| formula | symmetry | case | functional | volume [Å³/atom] |
|---|---|---|---|---|
| CsLaCdS3 | Cmcm | - | SOGGA | 29.6 |
| Ca2Ni3CuSiGe | P3m1 | 1:1 superlattice | PBEsol | 17.0 |
| Nb2AgRuIr2Cu2 | Pmmm | 2:2 superlattice | PET-MAD-S 1.6 (machine-learned potential) | 14.8 |
| Y2SnGe | Amm2 | 1:1 superlattice | HSE06 | 25.0 |
| MoTe2F | R-3m | - | r²SCAN | 23.2 |
| BaRh3Pb2 | P6/mmm | - | HSE06 | 22.1 |
| anti-CdI2-type Ti2O | P-3m1 | - | SevenNet-0 (machine-learned potential) | 12.3 |
| SrLaLiSTe2 | Cmcm | - | PBEsol | 28.2 |
| RbBaP | F-43m | - | r²SCAN | 39.3 |
| Cs2AuCuTeSe | Cm | 1:1 superlattice | r²SCAN | 41.2 |
| CsZnP | P63/mmc | - | SCAN+rVV10 | 27.7 |
| Li2LaYCu4P4 | P-3m1 | 2:2 superlattice | PBEsol | 15.0 |